First-principles data

HSEsol run on BiSc₄Se₃ [Cmmm] finished: DOS within ~0.4 eV of E_F = 0.421 states/eV per atom
r²SCAN run on InNiSe₈Ti₄ [F4̄3m] (remark: doubtful) finished: DOS within ~0.4 eV of E_F = 0.529 states/eV per atom, spin polarisation near the Fermi level = 83.51 %, maximum site-projected spin moment = 0.769 μ_B
HSE06 run on O₉V₄ [Pnma], +0.5% uniaxial strain along [010] (remark: doubtful: the cell isn't fully relaxed) finished: DOS within ~0.4 eV of E_F = 0.055 states/eV per atom, spin polarisation near the Fermi level = 100 %, maximum site-projected spin moment = 1.093 μ_B, energy relative to the unstrained structure = 0.276 meV per atom, σ_uniaxial (tensile > 0) = 1.476 GPa
LDA run on Au₂GeO₃ [P2₁/m] finished: DOS within ~0.4 eV of E_F = 0.158 states/eV per atom
r²SCAN run on AlCu₄ [P2₁3], +1% biaxial strain in the (001) plane (remark: doubtful) finished: DOS within ~0.4 eV of E_F = 0.286 states/eV per atom, energy relative to the unstrained structure = 1.229 meV per atom
r²SCAN run on C₈MoNbSi₂Ti₄ [Pm] finished: DOS within ~0.4 eV of E_F = 0.336 states/eV per atom
HSE06 run on ordered Sn₁.₅Si₁.₅C₄ [R3m] finished: DOS within ~0.4 eV of E_F = 0.021 states/eV per atom
PBEsol run on CoCu₄Ti₇ [Cmm2] finished: DOS within ~0.4 eV of E_F = 1.274 states/eV per atom
SG4 run on C₅Ge₃Sn₈ [Pm] finished: DOS within ~0.4 eV of E_F = 0.293 states/eV per atom
HSE12s run on CrZn₁₂ [Im3̄], on the lattice of CrAl12 finished: DOS within ~0.4 eV of E_F = 0.305 states/eV per atom, spin polarisation near the Fermi level = 4.09 %, maximum site-projected spin moment = 4.040 μ_B
r²SCAN run on CSi₇Sn₄ [Pm], +2% biaxial strain in the (010) plane, other dimensions held finished: DOS within ~0.4 eV of E_F = 0.123 states/eV per atom, energy relative to the unstrained structure = 9.757 meV per atom, average of the two in-plane principal stresses (tension taken as positive) = 3.447 GPa
HSE06 run on HfNbSn₂TaZr [C2] finished: DOS within ~0.4 eV of E_F = 0.412 states/eV per atom
HSE06 run on TiNbRh2Cu [Ama2] finished: DOS within ~0.4 eV of E_F = 0.524 states/eV per atom
WC run on Ge₂LaMnPd [I4̄m2], spins 120° spiral finished: DOS within ~0.4 eV of E_F = 0.545 states/eV per atom, maximum site-projected spin moment = 3.168 μ_B
PBEsol run on Al₅Ru₆Ta [Cmmm] finished: DOS within ~0.4 eV of E_F = 0.646 states/eV per atom, Hill shear modulus = 118.2 GPa, VRH-averaged elastic modulus E = 303.1 GPa, Poisson's ratio ν_H in the Hill approximation = 0.282, longitudinal acoustic velocity (polycrystalline average) = 6.436 km/s, aggregate shear-wave velocity V_S = 3.547 km/s
r2SCAN-L run on Co₈Fe₄GaSi₃ [Pm3̄m] finished: DOS within ~0.4 eV of E_F = 0.661 states/eV per atom, spin polarisation near the Fermi level = -46.37 %, maximum site-projected spin moment = 2.929 μ_B